formula & space group & theory & remark & result & experimental value \\
\hline
bcc elemental rubidium & - & BLYP & doubtful: the pseudopotential, basis or grid may have caused an error & B$_0$ 6 GPa & bulk modulus 2.6 GPa (cubic, 298 K) \\
VSnS$_4$ & No. 10 & hybrid DFT (HSE06) & not the ground state & maximum local spin moment 1.153 μ_B & - \\